Computed values

bare Ru(0001), ordered monolayer of the thiol C12H10S (R-SH → RS* + ½ H2, R = biphenyl-4-yl), 4.54 molecules per nm², 2 per cell | BEEF-vdW on rev-vdW-DF2 geometries (remark: this kind of calculation missed its lab check; such changes were mostly too negative) | work function shift ΔΦ on coating: -1.90 eV
AlOF in amorphous form, reaction Al(acac)2* + F* + Sn(acac)2(g) → Al(acac)3* + SnF(acac)(g) at a top Al atom (originally bonded to 4 F and 2 O), restructured surface, 1.39 nm² supercell | ωB97M-V//r2SCAN+rVV10 (remark: not checked against measurements; a state may be metastable; crowded by its periodic images; one site of one small amorphous model) | energy change on ligand uptake: 1.42 eV
dipolar dissociation (DD) channel e⁻ + SiClBrI → Br⁻ + [SiClI]⁺ + e⁻ (gas phase) | CCSD(T)//ωB97X-D3(BJ) (remark: not checked against measurements) | reaction threshold energy from thermochemistry at 0 K: 7.97 eV
Pt(111) (clean surface), reaction Ru(tmm)(CO)3 → Ru(tmm)(CO)2* + CO* (Ru(tmm)(CO)3 = tricarbonyl(trimethylenemethane)ruthenium) at a full inhibitor layer of (dimethylamino)trimethylsilane (bound by SiMe3(NMe2) → SiC5H14N* + ½ H2; 1.8 per nm²), A = 1.67 nm², P = 10 Pa | transition-state theory on rev-vdW-DF2//r2SCAN+rVV10 (remark: not checked against measurements; from a constrained structure, not a true saddle; the inhibitors move aside, over an unknown barrier; the top may be a constrained point on the way into the layer; with estimated vibrations) | Arrhenius activation energy for reaction from the adsorbed state (250 °C): 1.09 eV | log10(k/s⁻¹) from the adsorbed state at 250 °C: 1.6 | log10(k_−1/s⁻¹) for the reverse step at 250 °C: -9.3 | log10 γ (γ = reaction probability per collision) at 250 °C: -12.9
amorphous SiO2 with 4.1 OH per nm², MoF6 adsorbed on a full inhibitor layer of bis(dimethylamino)dimethylsilane (bound by SiMe2(NMe2)2 + H* → SiC4H12N* + C2H7N; 2.1 per nm²), 1.45 nm² cell, gas at 10 Pa | transition-state theory on r2SCAN+rVV10 (remark: not checked against measurements; one patch of a glass that a learned potential made; the slab has a lower form; with estimated vibrations) | log10 of the equilibrium fractional coverage by the intact molecule at 400 °C, ignoring reactions: -7.5
a-InGaZnO (In:Ga:Zn = 4:2:3), In atom (neighbours O at 2.06, 2.13, 2.20, 2.26 and 2.33 Å; nearest metal Zn at 3.05 Å; 2.18 Å from the defect) with the most spin in its sphere at an O vacancy (charge +1; the missing O was bonded to 4 In; nearest metals In at 2.2 Å, In at 2.3 Å, In at 2.4 Å, In at 2.5 Å and In at 3.2 Å) | LAK on r2SCAN geometries (remark: a learned potential made the glass; it may ionize in a larger cell; this form is never the stable one in HSE06) | local s spin magnetization inside the PAW sphere: 0.041 electrons | n_p↑ − n_p↓ within the atomic PAW sphere: 0.021 electrons | spin-up minus spin-down d occupation in the atom's PAW sphere: 0.004 electrons
cubic CoSi (P213), freestanding 1.24 nm (110) film, 24-atomic-layer slab, Si-terminated on both sides, each cut 0.58 Å above the next Co/Si layer, transport along [001] at 300 K, projected onto atomic spheres | r²SCAN (remark: magnetic here, unlike the bulk, perhaps spuriously; functionals differ widely on its moments) | ballistic conductance projected onto layer 7 from the top (Si), normalised to the total: 0.3 % | ballistic conductance projected onto layer 8 from the top (Co + Si), normalized to the total: 6.9 % | ballistic conductance projected onto layer 9 from the top (Co), normalised to the total: 7.6 % | ballistic conductance projected onto layer 10 from the top (Co), normalised to the total: 7.9 % | ballistic conductance projected onto layer 11 from the top (Co + Si), normalized to the total: 7.9 % | ballistic conductance projected onto layer 12 from the top (Si), normalised to the total: 0.4 %
H-transfer step from adsorbed CH3CHCH2 to the Ir(211) surface, CH3CHCH2* → CH2CHCH2* + H* | rev-vdW-DF2 (remark: this method missed its lab check) | forward barrier E_a,fwd, referenced to the adsorbed reactant: 0.17 eV | E_TS relative to the gas-phase reactant: -1.83 eV
sphalerite ZnSe, P dopant on a Zn site (P_Zn), best-case growth conditions for incorporation, μ_P = 0 eV and μ_Zn = -1.5 eV with the elemental standard states as zero | r2SCAN with HSE06 band edges (remark: not checked against measurements) | formation energy at the VBM for charge state +2: 0.57 eV | formation energy at the VBM for charge state +1: 0.93 eV | formation energy at the VBM for charge state 0: 2.41 eV | formation energy at the VBM for charge state -1: 4.43 eV | formation energy at the VBM for charge state -2: 7.07 eV | formation energy at the VBM for charge state -3: 9.93 eV
ion-pair dissociation channel e⁻ + Ge2H6 → GeH3⁻ + GeH3⁺ + e⁻ (gas phase) | CCSD(T)//ωB97X-D3(BJ) (remark: not checked against measurements) | reaction threshold energy from thermochemistry at 0 K: 9.34 eV
beta-Si3N4, Ti dopant on a Si site complexed with H in an interstitial position (Ti_Si–H_i), charge -2, spin 1/2, about Cs symmetry, nucleus: N with 2 Si at 1.67 Å and 1 Ti at 1.93 Å, 1.93 Å from the atom with the most spin | r2SCAN on HSE06 geometries (remark: in a test radical the isotropic part was over 25% off the all-electron value) | isotropic hyperfine parameter A_iso of ¹⁴N: -4.04 MHz | ¹⁴N dipolar HFCC A_dip (A∥ = A_iso + 2A_dip): -0.27 MHz
R-stacked bilayer WSe2 sliding from the AbA BcB to the AbA CaC configuration, +1% equibiaxial strain, bottom-up stacking notation, uppercase anions | LDA (remark: not checked against measurements) | 2D elastic stiffness c11 (single layer): 123.5 N/m | 2D elastic stiffness c12 (single layer): 22.0 N/m
reaction Al(CH3)2ClI* → Al(CH3)ClI* + CH3* on Al-terminated γ-TiAl(110) | rev-vdW-DF2 | breaking Al-C bond distance at the TS: 3.10 Å | magnitude of the TS imaginary frequency with the slab atoms held fixed: 83 cm⁻¹ | transition-state net Bader charge of the adsorbate: -0.93 e | ZPE correction to E_a,fwd: -0.03 eV
breakup of the free negative ion InFI⁻ into InF and I⁻ fragments | ωB97M-V//ωB97X-D3(BJ) (remark: not checked against measurements) | ΔE_diss(0 K): 0.98 eV
amorphous Al2O3 with 7.2 OH per nm², (dimethylamino)dimethyl(3,3,3-trifluoropropyl)silane adsorbed, 1.11 nm² cell | transition-state theory on optB88-vdW//r2SCAN+rVV10 (remark: not checked against measurements; one patch of a glass that a learned potential made; the slab has a lower form) | Arrhenius parameter E_a of molecular desorption at 250 °C: 1.42 eV | 150 °C rate constant for desorption as the intact molecule, as log10(k/s⁻¹): 4.0 | 250 °C rate constant for desorption as the intact molecule, as log10(k/s⁻¹): 7.3 | 350 °C rate constant for desorption as the intact molecule, as log10(k/s⁻¹): 9.5 | 450 °C rate constant for desorption as the intact molecule, as log10(k/s⁻¹): 11.1
P4mm BaTiO3(001) ferroelectric capacitor with RuO2-terminated SrRuO3(001) top and bottom electrodes in short circuit, BaO-terminated film of 13 cation planes, cubic perovskite SrRuO3 electrodes coherently strained to the film, sharp interfaces, monodomain | PBEsol with a finer k-mesh on r2SCAN+rVV10 geometries (remark: the same calculation in r2SCAN+rVV10 missed its lab check; sensitive to spin; a band edge may be pinned at the Fermi level; includes any change in the interface's bonding) | n-type SBH difference between polarization states (away from minus toward the electrode): 0.49 eV
hydrogen-passivated silicon (111) surface outside the reaction site, reaction H2O(g) → OH* + H* (dissociative adsorption) at two neighbouring top atoms (bare Si and bare Si), 1.15 nm² surface cell | r2SCAN+rVV10 (remark: this method missed its lab check on barriers; a lower path may exist) | activation energy from the adsorbed state: 0.04 eV | transition state energy with respect to the isolated reactants: -0.77 eV | backward reaction barrier: 2.16 eV
polar orthorhombic (Pca21) HfO2 with Lu on 3.12% of the cation sites and Ta on 3.12% of the cation sites, stress-free, one quasi-random Hf30LuTaO64 cell | r2SCAN+rVV10 (remark: not checked against measurements) | ε_∞ (mean): 4.75
hexagonal Ti5Si3 (P63/mcm), Cu dopant on a Si site (Cu_Si) | optB86b-vdW on r2SCAN geometries (remark: not checked against measurements) | solution energy of Cu relative to bulk Cu and bulk Si: 2.13 eV
a-InGaZnO (In:Ga:Zn = 1:3:6), O atom (bonded to 1 In, 1 Ga and 2 Zn; 3.66 Å from the defect) at an O vacancy (charge +2; the missing O was bonded to 4 Zn; nearest metals Zn at 2.2 Å, Zn at 2.3 Å, Zn at 2.5 Å, Zn at 2.6 Å and Zn at 2.7 Å) | r²SCAN (remark: not checked against measurements; a learned potential made the glass; without the cell's charged background, about 0.2 eV higher per unit of positive charge; with the core hole its sign may differ) | O 1s BE shift (initial state only) vs. mean O BE of the defect-free film: 0.09 eV | O 1s binding energy shift without final-state effects, relative to the same atom in the absence of the defect: 0.15 eV
a-InGaZnO (In:Ga:Zn = 2:2:1), O atom (bonded to 2 Ga and 1 Zn at 1.82 to 1.99 Å), defect-free quenched configuration #2 | LAK on r2SCAN geometries (remark: such values missed their lab check; a learned potential made the glass) | ¹⁷O quadrupole coupling constant (C_Q): 4.87 MHz
hexagonal TiOsP (P-62m), r²SCAN geometry | r²SCAN | ballistic conductance per unit area across the (0001) plane: 0.736 ×10¹⁵ S/m² | ballistic conductance per unit area across the (10-10) plane: 0.326 ×10¹⁵ S/m² | ballistic conductance per unit area across the (11-20) plane: 0.321 ×10¹⁵ S/m² | ballistic conductance per unit area across the (10-11) plane: 0.638 ×10¹⁵ S/m²
rutile TiO2 with 4 In for Ti and 2 O vacancies in 8 formula units, lowest arrangement found, stress-free, space group Imma | HSE06 on r2SCAN+rVV10 geometries (remark: not checked against measurements; the rutile cell is probably only metastable) | calculated band gap: 4.48 eV
Si(001) surface with a 2×1 surface unit cell and Cl termination, neutral As atom on Si's site, 2.36 nm² surface cell | HSE06-D3(BJ)//r2SCAN+rVV10 (remark: r2SCAN+rVV10 missed its lab check; its electronic state is in doubt) | segregation energy from layer 9 to the surface layer, negative if favorable: 0.80 eV | layer-9-to-layer-2 segregation energy, negative values favour segregation: -0.10 eV | ΔE(9→3) between dimer rows, negative when favorable: 0.11 eV | segregation energy from the ninth to the third atomic layer (under a dimer row), negative if favourable: -0.13 eV | energy of the atom in the fourth layer between the dimer rows relative to the ninth layer: 0.06 eV | segregation energy from layer 9 to layer 4 (beneath a dimer row), negative if favorable: -0.05 eV
4H-SiC (P63mc), Na in an interstitial position (Na_i), 4H phase, in the +1 charge state | HSE (remark: from a small supercell, whose images affect the defect strongly) | d(Na–Si) for the 4th–6th nearest Si atoms: 2.46 Å | bond-stretching force constant k between Na and its 4th through 6th closest Si atoms: 5.2 eV/Å²
HF-mediated Si–O bond cleavage of Si(OH)F2-OH in water, 3 extra explicit H2O, [etchant] = 1 M, associative pathway | PBE0-D3(BJ)/SMD//B3LYP-D4 (remark: this method missed its lab check; the change with temperature is unreliable) | log10 of the reaction rate per bond in 1/s from the Eyring equation at 80 °C with 1 M etchant: 6.4
wurtzite AlN (P63mc), Be dopant on an Al site complexed with an Al vacancy (Be_Al–V_Al), M_tot = 2 μ_B at q = +2, M_tot = 1 μ_B at q = +1 | r2SCAN + one-dimensional multiphonon theory with HSE06 coupling (remark: the same atoms are lower as another defect; such values missed their lab check badly, and real capture can be far faster) | direct multiphonon-emission cross section for valence-band hole capture at 300 K, q = +1: 1.1e-18 cm²
the gas-phase dissociative ionization e⁻ + FeF2 → FeF⁺ + F + 2 e⁻ | B2GP-PLYP-D3(BJ)//ωB97X-D3(BJ) (remark: not checked against measurements) | reaction threshold energy from thermochemistry at 0 K: 13.91 eV
an isolated pair of neutral K and Ni atoms, lowest electronic state found, head-on collision, by centre-of-mass energy | scalar-relativistic Hartree-Fock (remark: not checked against measurements) | distance of closest approach at 3 eV: 2.162 Å | distance of closest approach at 10 eV: 1.556 Å | distance of closest approach at 30 eV: 1.211 Å | distance of closest approach at 100 eV: 0.917 Å | distance of closest approach at 300 eV: 0.699 Å | distance of closest approach at 1000 eV: 0.503 Å
W(CO)(NO)⁻ formation through loss of neutral CO in DEA to gaseous W(CO)2(NO) | CCSD(T)//ωB97X-D3(BJ) (remark: not checked against measurements; some of this molecule's thresholds have a large triples correction) | reaction threshold energy from thermochemistry at 0 K: -0.24 eV
formation of Al* and N(CH3)3* from Al(N(CH3)3)* over the Al-terminated (110) facet of Al3Ti | harmonic transition-state theory on rev-vdW-DF2 (remark: this method missed its lab check on barriers) | 200 °C forward rate constant, log10(k/s⁻¹): 8.4 | 300 °C forward rate constant, log10(k/s⁻¹): 9.3 | 400 °C forward rate constant, log10(k/s⁻¹): 9.9 | base-10 logarithm of the per-site reverse rate constant in s⁻¹ at 300 °C and unit coverages: 7.8
single Ca atom on free-standing graphene with a mono-H-terminated divacancy (4 rim atoms, one H each), most stable binding configuration | r2SCAN+rVV10 | atom–sheet distance, measured from the sheet's mid-plane: 1.34 Å | Bader charge on the Ca atom: 1.49 e | Hirshfeld magnetic moment of Ca: 0.00 μB | total magnetic moment: 0 μB | closest Ca–C distance: 2.53 Å